First-principles data

PET-OMat-S (machine-learned potential) gives AlNV2 (R-3m, #166) an isotropic shear modulus μ (Hill approximation) of 59.57 GPa, a Young's modulus E in the Hill approximation of 158.2 GPa, a single-crystal elastic constant C11 of 244.7 GPa, a single-crystal elastic constant C12 of 69.86 GPa, a single-crystal elastic constant C13 of 112.5 GPa and a single-crystal elastic constant C33 of 336.2 GPa.
HISS gives the (11-20) surface of LaAuAs (P3m1) (11.0 Å film) a theoretical band gap of 0.00 eV.
optB88-vdW gives an atomically thin sheet of NbSSe3W (Pmn21, #31) (number of layers: 2) (remark: doubtful) an E_vac − E_F of 5.79 eV.
HISS predicts that O5Sc2Sr2 (C2/m, #12) has a theoretical band gap of 6.04 eV.
DFT (r2SCAN) predicts that AlO4V (C2/m, #12) has an a of 11.68 Å, a cell parameter along the b axis of 3.606 Å and a cell parameter along the c axis of 6.350 Å.
DFT-PBEsol predicts that a (001) thin film of CuLi2Sn2 (thickness ≈ 10 Å, Ag substituted for the outermost Li) has an E_vac − E_F of 4.51 eV.
DFT (r2SCAN) gives Cd_Cu in Co4CuZr (F-43m, #216) (sublattice concentration 1/4) an a of 6.780 Å, an average of the 16 shortest interatomic distances from the doping site of 2.889 Å and an atomic volume change ΔΩ/Ω_0 of 2.004 %.
hybrid DFT (HSE06) gives the (100) surface of Pt3Au2Cu4 (C2/m) (4.0 Å film) (remark: doubtful: it includes the strain energy of another functional's geometry) a surface energy of 1.59 J m⁻².
DFT (r2SCAN) predicts that Co_Pt (12-fold site) in Bi2CaP2Pt7 (I4/mmm, #139) (sublattice concentration 1/14) has a DOS within ~0.4 eV of E_F of 0.411 states/eV per atom, a spin polarization near E_F of -18.11 %, a net spin magnetic moment per cell of 1.643 μB and a largest on-site spin moment of 1.871 μB.
DFT-PBEsol predicts that the (111) surface of Rb2ReBr6 (Fm-3m) (12.1 Å film) (remark: not the ground state) has a surface energy of 0.07 J m⁻².
vdW-DF-cx gives Zr3Nb4N7 (Cm) a DOS within ~0.4 eV of E_F of 0.301 states/eV per atom.
DFT-PBEsol predicts that neutral V_In (site 3 of 3) in In3N6Sc2Y (Pmm2, #25) (calculated in a cell of 24 atoms) (remark: doubtful) has a net spin magnetic moment per cell of 0.191 μB and a largest on-site spin moment of 0.035 μB.
hybrid DFT (HSE06) gives neutral Cu_Sb (4-fold site) in CuLaPdSb2 (P4/nmm, #129) (calculated in a cell of 40 atoms) a DOS within ~0.4 eV of E_F of 0.327 states/eV per atom.
DFT-PBEsol predicts that Ag5Bi4LiSc2 (C2/m, #12) has an average distance from Li to its 7 nearest neighbors of 2.867 Å and an average distance from Ag to its 7 nearest neighbors of 2.880 Å.
DFT (r2SCAN) predicts that InAl3As3Sb (P1) has an a of 4.175 Å, a cell parameter along the b axis of 7.198 Å and a cell parameter along the c axis of 7.250 Å.
DFT (r2SCAN) predicts that BaFeNbO6Pb (F-43m, #216) has a largest on-site spin moment of 4.129 μB and an energy relative to the composition-weighted average of Ba2FeNbO6 and Pb2FeNbO6 in their Fm-3m forms of 0.751 meV/atom.